First-principles data

With r²SCAN+rVV10, we obtain for a loss peak (mostly the Ge-H stretch of GeH bonded to Ge and two Si) in the infrared difference spectrum (after less before, reacting groups only, field normal to the surface, 20 cm-1 line width) of the step BH3(g) + H* → BH2* + H2(g) (at a surface Ge atom next to Ge) on hydrogen-terminated Si(001) 2×1 surface (2.4 nm² per periodic cell) (remark: the product may have lower forms) a harmonic vibrational wavenumber ν̃ of 2077 1/cm.
Calculations on C on Si's site next to a vacancy of Si in alpha-quartz SiO2 [P3221] (charge 0, C1 symmetry, local vibrational mode: the highest of 5, in a phonon gap) with PBEsol at r²SCAN's lattice (remark: its lab check passed, but had no case like this; may depend on the cell's size and k-points) yield an ω$_{harm}$ of 1004 1/cm.